Simulation summary

Within LAK on r²SCAN geometries, an O atom (bonded to 2 Ga and 1 Zn; 3.42 Å from the defect) at interstitial H (charge -1; as a hydroxyl; nearest metals Ga at 2.4 Å, Ga at 2.6 Å, Ga at 2.6 Å, Ga at 2.8 Å and Zn at 2.8 Å) in a-Ga-Zn-O (cation ratio Ga:Zn = 5:1) (remark: such values missed their lab check; a learned potential made the glass; it may ionize in a larger cell; metals trap two of the electrons, and in HSE06 such forms are almost never as stable as charge +1; includes a lasting rearrangement of the glass) is found to have a ¹⁷O quadrupolar coupling constant C_Q of 4.75 MHz.

Within LAK on r²SCAN geometries, an O atom (bonded to 1 In, 1 Ga and 1 Zn; 3.92 Å from the defect) at interstitial H (charge -1; as H on metal; nearest metals Ga at 1.6 Å, Zn at 1.8 Å, Ga at 2.9 Å, In at 3.0 Å and Ga at 3.2 Å) in amorphous InGaZnO4 (remark: such values missed their lab check; a learned potential made the glass; usually not the lowest form at this charge) is found to have a ¹⁷O quadrupolar coupling constant C_Q of 5.16 MHz.

Within r²SCAN with semicore states, an O atom (bonded to 3 In and 1 Zn at 2.08 to 2.25 Å) in amorphous In-Ga-Zn-O (In:Ga:Zn = 2:1:1) (sample 4, generated by quenching, no defect introduced) (remark: such values missed their lab check; a learned potential made the glass) is found to have a ¹⁷O quadrupolar coupling constant C_Q of -2.63 MHz.

An O atom (bonded to 4 In; 2.73 Å from the defect) at interstitial H (charge -1; as H on metal; nearest metals Zn at 1.7 Å, In at 1.8 Å, In at 3.1 Å, Zn at 3.1 Å and In at 3.3 Å) in a-In-Zn-O (cation ratio In:Zn = 1:1) was studied in LAK on r²SCAN geometries (remark: such values missed their lab check; a learned potential made the glass; usually not the lowest form at this charge; includes a lasting rearrangement of the glass), where its ¹⁷O quadrupolar coupling constant C_Q equals -2.46 MHz.